CaCoMnGe$_{2}$ (#119), +1.5% biaxial strain in the (001) plane, other dimensions held by PBEsol (remark: without LO-TO splitting) → highest-frequency Γ mode without LO–TO splitting 294 cm-1
Ta$_{2}$VRh (#123) by LDA (remark: without LO-TO splitting) → highest-frequency Γ mode without LO–TO splitting 285 cm-1
Ag2Ga2GeO6 (C2/m), at 9 GPa by HSE06 (remark: without LO-TO splitting) → highest-frequency Γ mode without LO–TO splitting 681 cm-1
Ag$_{2}$CdGeS$_{4}$ (#121), +2% uniaxial strain along [100] by r2SCAN (remark: without LO-TO splitting) → highest-frequency Γ mode without LO–TO splitting 368 cm-1
LuCoH$_{6}$ (#166), +2.25% biaxial strain in the (0001) plane by r2SCAN (remark: without LO-TO splitting) → highest-frequency Γ mode without LO–TO splitting 2060 cm-1
SrPd$_{4}$O$_{8}$ (#166) by r2SCAN (remark: without LO-TO splitting) → highest-frequency Γ mode without LO–TO splitting 555 cm-1
Cd$_{7}$S$_{5}$Se$_{2}$ (#160) by r2SCAN (remark: without LO-TO splitting) → highest-frequency Γ mode without LO–TO splitting 293 cm-1
Nb$_{2}$W (#139) by r2SCAN (remark: without LO-TO splitting) → highest-frequency Γ mode without LO–TO splitting 232 cm-1
FeGa$_{2}$Al$_{6}$ (#189) by PET-OMat-S (machine-learned potential) (remark: without LO-TO splitting) → highest-frequency Γ mode without LO–TO splitting 312 cm-1
HfTeS$_{4}$ (#12) by HSE06+D3 (remark: without LO-TO splitting) → highest-frequency Γ mode without LO–TO splitting 330 cm-1
AuSnBi (#216) by PBEsol (remark: without LO-TO splitting) → highest-frequency Γ mode without LO–TO splitting 96 cm-1
WMoSe4 (Cm), at 2 GPa by PET-OMAD-S+D3(BJ) (machine-learned potential) (remark: without LO-TO splitting) → highest-frequency Γ mode without LO–TO splitting 349 cm-1